IrBiSe (P213): theory against experiment

Lattice constant a. Calculations give 6.345 Å with DFT-r2SCAN and 6.303 Å with DFT-HSE06. In the lab it is 6.29 Å (pyrite type, 298 K, ordered).

Density. Calculations give 12.64 g/cm³ with r2SCAN+rVV10, 13.26 g/cm³ with HSE06+D3, 12.73 g/cm³ with DFT-HSE06, 12.49 g/cm³ with DFT-r2SCAN, 12.24 g/cm³ with DFT-PBE and 12.62 g/cm³ with r2SCAN+D4. Measurements give 12.82 g/cm³ (pyrite type, 298 K, ordered, X-ray density).